{"formula": "BaMnCl₅", "sg": "P4/mmm", "xc": "r2SCAN+U", "site magnetic moment (max.) [Bohr magnetons]": 3.93, "saturation magnetization [T]": 0.22, "abs(P(E_F)) [%]": 100, "energy advantage of parallel spin alignment over the best alternative arrangement [meV per magnetic atom]": 24.6}
{"formula": "tetragonal RbCrF₃ perovskite", "case": "compare: mixture", "xc": "PBE against the same mixture", "PBE energy relative to the mixture of competing phases [meV atom⁻¹]": 111}
{"formula": "BaAu2SnS4", "sg": "I222", "xc": "HSEsol", "magnetization M [μB per atom]": 0.00}
{"formula": "NaTlF₂", "sg": "P4/mmm", "xc": "HSE06", "theoretical lowest direct bandgap [eV]": 4.21}
{"formula": "mu-phase Ta₇Ni₆", "xc": "r2SCAN", "atomic volume [Å³/atom]": 14.2}
{"formula": "Li5N2", "sg": "I41/amd", "xc": "r2SCAN", "magnetization M [μB per atom]": 0.14}
{"formula": "Mn₂O₃", "sg": "C2/m", "xc": "r2SCAN+rVV10", "theoretical electronic band gap [eV]": 0.70, "measured": "Mn2O3 (ζ, perovskite, P-1): band gap = 0.45 eV (direct)"}
{"formula": "Zr₃Ni₂CuAl₃", "sg": "P6̄2m", "xc": "r2SCAN", "formation energy [eV per atom]": -0.59}